Simulation summary

According to HSE06, a defect pair of nickel at an interstitial site and boron on a lattice site (Ni$_\text{i}$–B$_\text{Si}$) in Si (charge 0, spin 1/2, about Cs symmetry, nucleus: Si with 4 Si at 2.36 to 2.40 Å and 1 Ni at 2.77 Å, 2.77 Å from the atom with the most spin) (remark: the isotropic part lacks core polarization) has an isotropic part of the ²⁹Si hyperfine tensor of -25.1 MHz and a silicon-29 dipolar hyperfine coupling constant (A∥ − A$_{iso}$)/2 of -2.03 MHz.